{"compound": "Mg2PBr", "space_group": "R3m", "method": "SevenNet-0+D3(BJ) (machine-learned potential)", "elastic tensor component C11 [GPa]": 58.40, "elastic tensor component C12 [GPa]": 40.45, "elastic tensor component C13 [GPa]": 16.05, "elastic tensor component C33 [GPa]": 6.76, "elastic tensor component C44 [GPa]": 4.92}
{"compound": "HgVZr", "space_group": "I4mm", "method": "PET-OMat-S (machine-learned potential)", "elastic tensor component C11 [GPa]": 150.7, "elastic tensor component C12 [GPa]": 69.97, "elastic tensor component C13 [GPa]": 105.1, "elastic tensor component C33 [GPa]": 136.9, "elastic tensor component C44 [GPa]": -3.35}
{"compound": "PdCoNi2", "space_group": "F-43m", "method": "PET-OMat-S (machine-learned potential)", "remark": "doubtful: the cell is unstable against strain in DFT", "elastic tensor component C11 [GPa]": 122.7, "elastic tensor component C12 [GPa]": 201.3, "elastic tensor component C44 [GPa]": 101.6}
{"compound": "NiPt", "space_group": "Pm-3m", "method": "PBEsol", "remark": "doubtful: the cell is unstable against strain in DFT", "elastic tensor component C11 [GPa]": 205.3, "elastic tensor component C12 [GPa]": 280.4, "elastic tensor component C44 [GPa]": 156.7}
{"compound": "CaMoO6Sr2", "space_group": "Fm-3m", "system": "in the Ba2CaMoO6 lattice", "method": "LDA", "elastic tensor component C11 [GPa]": 238.6, "elastic tensor component C12 [GPa]": 45.09, "elastic tensor component C44 [GPa]": -3.00}
{"compound": "TiNF", "space_group": "F-43m", "method": "r2SCAN", "remark": "doubtful: the cell is unstable against strain in DFT", "elastic tensor component C11 [GPa]": 522.1, "elastic tensor component C12 [GPa]": 80.75, "elastic tensor component C44 [GPa]": -51.15}
{"compound": "delta-zirconium(II) hydride", "space_group": "Fm-3m", "method": "PET-OMat-S (machine-learned potential)", "remark": "doubtful: the cell is unstable against strain in DFT", "elastic tensor component C11 [GPa]": 102.9, "elastic tensor component C12 [GPa]": 137.2, "elastic tensor component C44 [GPa]": 20.37}
{"compound": "MoN2Nb", "space_group": "P4/mmm", "method": "PET-MAD-S 1.6 (machine-learned potential)", "elastic tensor component C11 [GPa]": 320.5, "elastic tensor component C12 [GPa]": 363.8, "elastic tensor component C13 [GPa]": 125.9, "elastic tensor component C33 [GPa]": 573.9, "elastic tensor component C44 [GPa]": 9.60}
{"compound": "Ge3N8Zr3", "space_group": "P-6", "method": "PET-OMAD-S+D3(BJ) (machine-learned potential)", "elastic tensor component C11 [GPa]": 53.63, "elastic tensor component C12 [GPa]": 67.00, "elastic tensor component C13 [GPa]": 35.68, "elastic tensor component C33 [GPa]": 244.5, "elastic tensor component C44 [GPa]": 27.17}
{"compound": "Ni", "space_group": "Fm-3m", "method": "PBE", "elastic tensor component C11 [GPa]": 270.2, "elastic tensor component C12 [GPa]": 153.6, "elastic tensor component C44 [GPa]": 127.8, "Poisson's ratio (Hill)": 0.291, "longitudinal wave velocity of the polycrystalline aggregate [km/s]": 5.992, "isotropic aggregate V_S [km/s]": 3.251, "experimental value": "C11 244 GPa (fcc, single crystal), C12 152 GPa (fcc, single crystal), C44 118.5 GPa (single crystal, 298 K, demagnetised), Poisson's ratio 0.3 (annealed), longitudinal speed of sound 5777 m/s (fcc, polycrystal), transverse speed of sound 2990 m/s (polycrystal, unmagnetized)"}
{"compound": "Te2TlY", "space_group": "I4/mcm", "method": "PBEsol", "remark": "doubtful: the cell is unstable against strain in DFT", "elastic tensor component C11 [GPa]": 33.60, "elastic tensor component C12 [GPa]": 7.47, "elastic tensor component C13 [GPa]": 13.40, "elastic tensor component C33 [GPa]": 70.73, "elastic tensor component C44 [GPa]": -37.94}
{"compound": "HgPbS2", "space_group": "P-4m2", "method": "r2SCAN", "remark": "doubtful: the cell is unstable against strain in DFT", "elastic tensor component C11 [GPa]": 58.29, "elastic tensor component C12 [GPa]": 35.10, "elastic tensor component C13 [GPa]": 44.24, "elastic tensor component C33 [GPa]": 56.25, "elastic tensor component C44 [GPa]": -61.72}
{"compound": "AgLaTe2", "space_group": "R-3m", "method": "SevenNet-0 (machine-learned potential)", "elastic tensor component C11 [GPa]": 45.33, "elastic tensor component C12 [GPa]": 34.86, "elastic tensor component C13 [GPa]": 25.66, "elastic tensor component C33 [GPa]": 41.90, "elastic tensor component C44 [GPa]": 4.22}
{"compound": "N5W4Zr", "space_group": "I4/m", "method": "MACE-MPA-0 (machine-learned potential)", "elastic tensor component C11 [GPa]": 294.2, "elastic tensor component C12 [GPa]": 387.2, "elastic tensor component C13 [GPa]": 231.5, "elastic tensor component C33 [GPa]": 614.3, "elastic tensor component C44 [GPa]": -13.53}
{"compound": "CdCuO6Sn2", "space_group": "R3", "method": "MACE-MPA-0 (machine-learned potential)", "elastic tensor component C11 [GPa]": 218.3, "elastic tensor component C12 [GPa]": 139.9, "elastic tensor component C13 [GPa]": 80.27, "elastic tensor component C33 [GPa]": 153.4, "elastic tensor component C44 [GPa]": -12.86}
{"compound": "C4HfSi3", "space_group": "P3m1", "system": "in the TiSi3C4 lattice", "method": "GFN1-xTB (tight binding)", "elastic tensor component C11 [GPa]": 417.2, "elastic tensor component C12 [GPa]": 190.7, "elastic tensor component C13 [GPa]": 162.3, "elastic tensor component C33 [GPa]": 462.9, "elastic tensor component C44 [GPa]": -123.3}